Crystal, Space group, System, Functional, Remark, Formation energy [eV/atom]
InZrHfMg, "Pmmm, no. 47", "SL with (m, n) = (2, 2)", HSE06, -, -0.14
ordered SnZnTe0.5S0.5Se, "P3m1, no. 156", "SL with (m, n) = (2, 2)", vdW-DF2, doubtful: it includes the strain energy of another functional's geometry, -0.38
NiAs-type IrSn, P63/mmc, -, SOGGA, doubtful: it includes the strain energy of another functional's geometry, -0.23
VZn2Se4, "I-4, no. 82", -, AM05, doubtful: it includes the strain energy of another functional's geometry, -0.47
SnInMnMo3C2, "P3m1, no. 156", "SL with (m, n) = (2, 2)", PBEsol, -, -0.07
ZnMgC, "P4/nmm, no. 129", "SL with (m, n) = (3, 3)", TM, -, 0.44
In2Se, "R-3m, no. 166", -, PBEsol, -, -0.28
Ru2LaAsSi, "I4mm, no. 107", -, optB88-vdW, doubtful: it includes the strain energy of another functional's geometry, -0.76